First-principles data

1. LiBi2OsO6 (10-11) in R3, rhombohedral: r2SCAN (remark: may be polar) E_surf 0.66 J m-2
2. Fe5Co2 (10-17) in R-3m, rhombohedral: r2SCAN E_surf 2.68 J m-2
3. CuNiO3 (11-26) in R-3, rhombohedral: r2SCAN E_surf 1.43 J m-2
4. Nb4SiC2 (130) in Cmcm, orthorhombic: r2SCAN E_surf 1.94 J m-2
5. SrLaMnSbO6 in Pc, (010) surface: r2SCAN+U E_surf 1.24 J m-2
6. Ca2MgMn2O2N2 (116) in I4/mmm, tetragonal: r2SCAN (remark: may be polar) E_surf 1.26 J m-2
7. CaCo3O6 in Cmcm, (310) surface: r2SCAN E_surf 1.39 J m-2
8. full-Heusler MnCo2As (100): r2SCAN E_surf 1.25 J m-2
9. Fe3Ni in P4/mmm, (101) surface: r2SCAN E_surf 2.51 J m-2
10. Ag2VCO2F6 (-111) in P-1, triclinic: r2SCAN E_surf 0.16 J m-2
11. manganese orthosilicate (Mn2SiO4) in Fddd, orthorhombic, (101) facet: r2SCAN E_surf 0.79 J m-2
12. Ca4MgNiSi2 (001) in I4/mcm, tetragonal, treated as non-magnetic: r2SCAN (remark: perhaps lowered by a distortion) E_surf 0.81 J m-2
13. La5Rh3Se2 (10-14) in P-3m1, trigonal: r2SCAN E_surf 0.80 J m-2
14. Ti4Mo2Fe7 (02-21) in R-3m, rhombohedral: r2SCAN E_surf 2.69 J m-2
15. Re3Se4F (001) in C2/m, monoclinic: r2SCAN+rVV10 E_surf 0.38 J m-2
16. CsTi2BiTe (110) in I4mm, tetragonal: r2SCAN E_surf 0.47 J m-2
17. MnFe2 (103) in I4/mmm, tetragonal: r2SCAN E_surf 2.28 J m-2
18. Nb3Mn3ZnSi2 (010) in Pnma, orthorhombic: r2SCAN E_surf 2.29 J m-2
19. Rh2O3(II)-type Fe2O3 in Pbcn, (100) surface: r2SCAN E_surf 1.05 J m-2 [experiment: Fe2O3 (R-3c): mean surface energy 1.357 J/m²]
20. Ti3BO (121) in Pnma, orthorhombic: r2SCAN E_surf 2.49 J m-2
21. Sc4Co2Pd5Sn4 (101) in P-42m, tetragonal: r2SCAN E_surf 1.33 J m-2
22. ScBeCH in P63mc, (10-10) surface: r2SCAN E_surf 1.16 J m-2
23. MnV5N3 (021) in Cm, monoclinic: r2SCAN E_surf 2.49 J m-2
24. Mg3Hf5B8 (0001) in P-6m2, hexagonal: r2SCAN E_surf 0.85 J m-2
25. SmMo2Fe10 (001) in Immm, orthorhombic: r2SCAN E_surf 2.39 J m-2
26. MnAl5 (11-21) in P-62m, hexagonal: r2SCAN E_surf 1.14 J m-2
27. calcium ferrite-type CaAl2O4 (001): r2SCAN E_surf 1.73 J m-2
28. IrTeO6 (11-23) in R-3, rhombohedral: r2SCAN E_surf 0.77 J m-2
29. Sn2ClF3 (110) in P2_13, cubic: r2SCAN E_surf 0.24 J m-2
30. CsInO2 (112) in I-42d, tetragonal: r2SCAN+rVV10 E_surf 0.99 J m-2
31. Ba2Fe3IrAs4 (001) in P4/nmm, tetragonal: r2SCAN E_surf 0.60 J m-2
32. CuRhS2 (11-20) in P3m1, trigonal: r2SCAN (remark: perhaps lowered by a distortion) E_surf 0.77 J m-2